{"formula": "elemental silver", "sg": "Fm-3m", "case": "isolated 0.73 nm thick (110) slab, thickness of 5 atomic planes", "xc": "r²SCAN", "remark": "not checked against measurements", "excess energy over the bulk crystal (0 K) [eV/atom]": 0.315, "excess energy per nominal surface area (0 K) [J/m²]": 1.06}
{"formula": "short-circuited metal-insulator-metal stack (metal: Ir(111), insulator: wurtzite GaN(0001))", "case": "8 cation layers thick, fcc Ir strained to match the film, abrupt interfaces, single domain", "xc": "PBEsol on r²SCAN+rVV10 geometries", "remark": "the same calculation in r2SCAN+rVV10 missed its lab check; includes any change in the interface's bonding", "change in the electron barrier on polarization switching (pointing away from the electrode minus toward it) [eV]": -0.53}
{"formula": "amorphous HfO2 with 6.7×10¹⁴ OH/cm²", "case": "full inhibitor layer of ethanol (bound by EtOH + OH* → C2H5O* + H2O), grafting density 5.9 molecules/nm², 1.19 nm² simulation cell", "xc": "r²SCAN+rVV10", "remark": "one patch of a glass that a learned potential made", "diameter of the widest opening once the most weakly held molecule is removed [Å]": 3.3, "fraction of the surface covered by the molecules' van der Waals spheres": 0.85, "diameter of the widest opening [Å]": 3.0, "mean height of the molecules' top atoms above the surface [Å]": 2.4}
{"formula": "metallic rhodium", "sg": "Fm-3m", "case": "(111) cleavage through a layer of interstitial H, Γ_H = 4.0 nm⁻² (1 per 4 primitive 2D cells), cell charge q = 0, cleavage between atomic planes spaced by 2.19 Å, pre-cleavage state with H in the host", "xc": "r²SCAN", "Bader charge of H [e]": -0.08, "shortest H-Rh distance [Å]": 1.938, "expansion normal to the sheet [Å]": 0.09}
{"formula": "polar orthorhombic (Pca21) HfO2 with Nb on 3.12% of the cation sites and N on 1.56% of the anion sites", "case": "stress-free, one quasi-random Hf31NbO63N cell, uniform polarization reversal with oxygen crossing the cation planes, through Pbcm", "xc": "LDA", "remark": "not checked against measurements", "switching barrier [meV per formula unit]": 156.6, "energy of the reversed state relative to the start, with the dopants left in place [meV per formula unit]": 2.7, "spontaneous polarization (half the charge switched along c) [μC/cm²]": 67.1}
{"formula": "amorphous Ta2O5 with 4.7 OH per nm²", "case": "reaction O-H* + HfCp2Cl2 → O-Hf(C5H5)2Cl* + HCl (HfCp2Cl2 = dichlorobis(cyclopentadienyl)hafnium), 1.27 nm² cell", "xc": "rev-vdW-DF2//r²SCAN+rVV10", "remark": "not checked against measurements; one patch of a glass that a learned potential made; the slab has a lower form", "reaction energy (from the separated reactants to the adsorbed products) [eV]": -0.84, "reaction energy (from the separated reactants to the separated products) [eV]": -0.45, "reaction energy (from the separated reactants to the separated products, with the surface annealed) [eV]": -0.57, "desorption energy of the gaseous product [eV]": 0.39}
{"formula": "the gas-phase ion-pair formation e⁻ + WF5(OiPr) → WF4(OiPr)⁺ + F⁻ + e⁻", "xc": "ωB97M-V//ωB97X-D3(BJ)", "remark": "not checked against measurements", "thermochemical threshold energy at 0 K [eV]": 9.20}
{"formula": "GaAs (F-43m) at a substitutional Cd doping level of 8.1×10²⁰ cm⁻³ (Ga-site dopant fraction x = 3.7%)", "case": "regular array of uncharged dopant atoms, r2SCAN-optimized cell of the undoped host, site point group -43m", "xc": "r²SCAN", "remark": "not checked against measurements", "mean nearest-neighbor distance of Cd [Å]": 2.562, "displacement of Cd from the lattice site [Å]": 0.00, "mean nearest-neighbor distance of the replaced atom in the undoped host [Å]": 2.454}
{"formula": "the reaction cyclo[CH(SiH)CHCHCHCH]* → (Cp)* + SiH* on Si-terminated Mo3Si(110)", "xc": "rev-vdW-DF2", "remark": "not checked against measurements", "reaction energy (each species adsorbed separately) [eV]": -0.21}
{"formula": "gaseous Fe(CO)3(NCMe)⁻", "case": "doublet, anion of: (acetonitrile)tricarbonyliron", "xc": "ωB97M-V//ωB97X-D3(BJ)", "electronic energy of the quartet relative to the doublet [eV]": 0.36}
{"formula": "bare (111) face of copper", "case": "reaction HfCp(NMe2)3 → C11H22HfN3* + H* (by C-H scission; HfCp(NMe2)3 = (cyclopentadienyl)tris(dimethylamido)hafnium) at a full inhibitor layer of hexafluoroacetylacetone (enol) (bound by Hhfac → C5HO2F6* + ½ H2; 2.7 per nm²), lateral cell area 1.48 nm², under 10 Pa of gas", "xc": "transition-state theory on r²SCAN+rVV10", "remark": "not checked against measurements; an unconfirmed saddle; the inhibitors move aside, over an unknown barrier; with estimated vibrations", "Arrhenius activation energy of the reaction from the adsorbed state (250 °C) [eV]": 1.12, "log10 of the prefactor of the reaction from the adsorbed state in s⁻¹ (250 °C)": 12.7, "log10 of the rate constant of the reaction from the adsorbed state in s⁻¹ (250 °C)": 2.0, "log10 of the reaction probability per collision (250 °C)": -11.7}
{"formula": "elementary step Ti(CH2)Cl3* → TiCl3* + CH2* over the Si termination of C49-TiSi2(021) indexed with a < c < b", "xc": "rev-vdW-DF2", "remark": "this method puts whole depositions too far uphill; the surface itself rearranges", "reaction energy (each species adsorbed separately) [eV]": -0.36}
{"formula": "amorphous InGaZnO4 with 6.9×10¹⁴ OH/cm²", "case": "reaction [C4H9S]* + Ru(EtCp)2 → EtCp* + [C4H9S]Ru(EtCp) (Ru(EtCp)2 = bis(ethylcyclopentadienyl)ruthenium) at a full inhibitor layer of butanethiol (bound by BuSH + OH* → C4H9S* + H2O; 5.2 per nm²), lateral cell area 1.16 nm², under 10 Pa of gas", "xc": "transition-state theory on r²SCAN+rVV10", "remark": "not checked against measurements; from a constrained structure, not a true saddle; one patch of a glass that a learned potential made; the final products' energy is unknown; the slab has a lower form; with estimated vibrations", "log10 of the net rate per site in s⁻¹, ignoring competing reactions (150 °C)": -35.2, "log10 of the net rate per site in s⁻¹, ignoring competing reactions (250 °C)": -28.8, "log10 of the net rate per site in s⁻¹, ignoring competing reactions (350 °C)": -24.4}
{"formula": "gas-phase dissociation IrMeF2 → IrMeF + F", "xc": "B2GP-PLYP-D3(BJ)//ωB97X-D3(BJ)", "remark": "not checked against measurements; a ground state's spin is unsure", "bond dissociation energy at 0 K [eV]": 4.49}
{"formula": "rutile TiO2 with 2 Al for Ti and 1 O vacancy in 8 formula units", "case": "lowest arrangement found, (110) film clamped to the lattice of IrO2, space group Cm, the ideal rutile cell's axes a ≤ b, single domain at 0 K and fixed strain", "xc": "LDA", "remark": "the same calculation in r2SCAN+rVV10 missed its lab check; the cell is polar, so this may be a frozen ferroelectric's response; undoped rutile TiO2 comes out much too soft", "permittivity between fields of ±1 MV/cm (normal to the film)": 32.8, "polarization induced by 1 MV/cm (normal to the film, in the stiffer sense) [μC/cm²]": 2.66, "energy density stored at 1 MV/cm (normal to the film, in the stiffer sense) [J/cm³]": 1.32}
{"formula": "the reaction Al(N(CH3)2)(acac)* → Al(acac)* + N(CH3)2* on Al-terminated RuAl(100)", "case": "acac: acetylacetonate", "xc": "RPBE//rev-vdW-DF2", "remark": "this method puts whole depositions too far uphill", "reaction energy (each species adsorbed separately) [eV]": 0.86}